Computed values

With r2SCAN on HSE06 geometries, we obtain for B on Si's site next to C on Si's site in 3C-SiC [F-43m] (3C polytype, charge 0, spin 1/2, about Cs symmetry, nucleus: C with 1 B at 1.64 Å and 3 Si at 1.90 to 1.91 Å, 3.18 Å from the atom with the most spin, mean of 2 alike) a site spin magnetisation (Voronoi-cell integration) of 0.026 electrons. With PBEsol on HSE06 geometries, we obtain for Ga on Si's site next to Ga on Si's site in zinc-blende SiGe [F-43m] (an ordered alloy, charge -1, spin 1/2, about C2v symmetry, nucleus: Ga with 4 Ge at 2.42 to 2.45 Å, part of the defect, 2.44 Å from the atom with the most spin, mean of 2 alike) (remark: the cell is far too small for this state) a site spin magnetisation (Voronoi-cell integration) of 0.035 electrons. Calculations on In on Hf's site next to interstitial H in monoclinic HfO2 [P21/c] (charge -1, spin 1/2, about C1 symmetry, nucleus: O with 4 Hf at 2.12 to 2.28 Å, 2.14 Å from the atom with the most spin) with r2SCAN on HSE06 geometries (remark: this charge is never the stable one) yield a site spin magnetisation (Voronoi-cell integration) of 0.083 electrons. Calculations on substitutional S next to substitutional Zn (SSi–ZnSi) in diamond cubic silicon [Fd-3m, #227] (charge +1, spin 1/2, about Cs symmetry, nucleus: Si with 4 Si at 2.35 to 2.36 Å, 3.81 Å from the atom with the most spin, mean of 2 alike, the lower in isotropic coupling's size of 2 such) with DD-PBE0 on HSE06 geometries (remark: probably depends on the cell's size) yield a site spin magnetisation (Voronoi-cell integration) of 0.014 electrons. Calculations on Tc on Zr's site in monoclinic ZrO2 [P21/c] (charge 0, spin 3/2, about C1 symmetry, nucleus: Zr with 7 O at 2.06 to 2.29 Å, 3.36 Å from the atom with the most spin) with r2SCAN on HSE06 geometries yield a site spin magnetisation (Voronoi-cell integration) of 0.009 electrons. With r2SCAN on HSE06 geometries, we obtain for Si on Al's site next to Ti on Al's site in wurtzite AlN [P63mc] (charge +1, spin 1/2, about C1 symmetry, nucleus: Al with 4 N at 1.88 to 1.90 Å, 3.02 Å from the atom with the most spin) a site spin magnetisation (Voronoi-cell integration) of 0.005 electrons. Calculations on Mn replacing Hf (MnHf) in hafnon (hafnium silicate) (charge -1, spin 2, about C2v symmetry, nucleus: Si with 4 O at 1.61 to 1.63 Å, 2.85 Å from the atom with the most spin) with DD-PBE0 on HSE06 geometries yield a site spin magnetisation (Voronoi-cell integration) of 0.000 electrons. With hybrid DFT (HSE06), we obtain for W replacing Ga (WGa) in zincblende gallium arsenide (charge 0, spin 1/2, about D2d symmetry, nucleus: Ga with 4 As at 2.45 to 2.46 Å, 8.02 Å from the atom with the most spin, mean of 4 alike) (remark: the ground state is unsure) a site spin magnetisation (Voronoi-cell integration) of 0.002 electrons and a net p-electron spin within the atom's projector augmented-wave sphere of 0.001 electrons. Calculations on Tc substituting for Zn in wurtzite zinc oxide [#186] (charge +1, spin 2, about Cs symmetry, nucleus: Tc with 5 O at 2.05 to 2.19 Å, part of the defect and with the most spin) with DD-PBE0 on HSE06 geometries yield a site spin magnetisation (Voronoi-cell integration) of 3.243 electrons. With r2SCAN on HSE06 geometries, we obtain for Sb replacing Y (SbY) in cubic yttrium oxide [Ia-3, #206] (charge +1, spin 1/2, on the Y site with 6 O at a mean 2.28 Å, about C3 symmetry, nucleus: Y with 6 O at 2.27 to 2.31 Å, 5.3 Å from the atom with the most spin, mean of 3 alike) (remark: this charge is never the stable one) a site spin magnetisation (Voronoi-cell integration) of 0.001 electrons. Calculations on Co replacing Hf (CoHf) in HfZrO4 (HZO) [Pc, #7] (polar orthorhombic phase, Hf and Zr in alternate (001) planes, charge -1, spin 2, about C1 symmetry, nucleus: Co with 6 O at 1.86 to 2.22 Å, part of the defect and with the most spin) with DD-PBE0 on HSE06 geometries yield a site spin magnetisation (Voronoi-cell integration) of 3.156 electrons. Calculations on In replacing Ga next to F in an interstitial position (In_Ga–F_i) in wurtzite gallium nitride (charge 0, spin 1/2, about C1 symmetry, nucleus: Ga with 4 N at 1.90 to 1.93 Å, 1.9 Å from the atom with the most spin) with r2SCAN on HSE06 geometries (remark: this charge is never the stable one) yield a site spin magnetisation (Voronoi-cell integration) of -0.006 electrons. Calculations on substitutional Zn (ZnC) in diamond (carbon) (charge 0, spin 1, about C2v symmetry, nucleus: C with 3 C at 1.48 to 1.51 Å and 1 Zn at 1.78 Å, 2.94 Å from the atom with the most spin, mean of 2 alike) with r2SCAN on HSE06 geometries yield a site spin magnetisation (Voronoi-cell integration) of 0.129 electrons. Calculations on C replacing N next to a Si-on-N antisite (CN–SiN) in β-silicon nitride [P63/m, #176] (charge -1, spin 1/2, on the N site with 3 Si at a mean 1.73 Å and the N site with 3 Si at a mean 1.73 Å, about C1 symmetry, nucleus: Si with 3 N at 1.74 to 1.79 Å and 1 C at 1.86 Å, 2.79 Å from the atom with the most spin) with DD-PBE0 on HSE06 geometries (remark: this charge is never the stable one) yield a site spin magnetisation (Voronoi-cell integration) of 0.070 electrons. Calculations on C replacing O next to F replacing O (CO–FO) in cubic indium oxide (charge 0, spin 1/2, about C1 symmetry, nucleus: F with 2 In at 2.16 to 2.19 Å, part of the defect, 3.0 Å from the atom with the most spin) with r2SCAN on HSE06 geometries (remark: this charge is never the stable one) yield a site spin magnetisation (Voronoi-cell integration) of 0.005 electrons. Calculations on Al on La's site next to Ge on La's site in hexagonal La2O3 [P-3m1] (charge 0, spin 1/2, about C1 symmetry, nucleus: La with 7 O at 2.34 to 2.76 Å, 3.8 Å from the atom with the most spin, mean of 2 alike) with hybrid DFT (HSE06) (remark: this charge is never the stable one) yield a site spin magnetisation (Voronoi-cell integration) of 0.005 electrons, a net p-electron spin within the atom's projector augmented-wave sphere of 0.001 electrons, a d-projected spin magnetization within the atom's PAW sphere of 0.003 electrons and an atomic f spin population ρf (PAW sphere) of 0.001 electrons. With hybrid DFT (HSE06), we obtain for Ge replacing Si next to Cu in an interstitial position (Ge_Si–Cu_i) in α-quartz silica [P3221, #154] (charge +2, spin 1/2, about C1 symmetry, nucleus: Cu with 4 O at 1.88 to 2.24 Å, part of the defect and with the most spin) a site spin magnetisation (Voronoi-cell integration) of 0.782 electrons, a s-orbital spin population in the atom's PAW sphere of 0.024 electrons, a net p-electron spin within the atom's projector augmented-wave sphere of -0.001 electrons and a d-projected spin magnetization within the atom's PAW sphere of 0.761 electrons.